DFT results

[DFT (r2SCAN)] low-density amorphous InGaZnO4 (5.24 g/cm³), Ga atom (neighbours O at 1.82, 1.84 and 1.86 Å; H at 1.60 Å; nearest metal Ga at 3.09 Å; 1.6 Å from the defect) at an O vacancy holding one H (charge +1; as H on metal; the missing O was bonded to 2 In and 1 Ga; nearest metals Ga at 1.8 Å, In at 2.3 Å, In at 2.4 Å, Ga at 3.3 Å and In at 3.4 Å) (remark: not checked against measurements; a learned potential made the glass; without the cell's charged background, about 0.2 eV higher per unit of positive charge; with the core hole its sign may differ): initial-state Ga 1s core-level shift (CLS) from the mean Ga binding energy in the defect-free film = 0.12 eV, ΔE_B(Ga 1s, initial state) with respect to the same site in the defect-free cell = 0.31 eV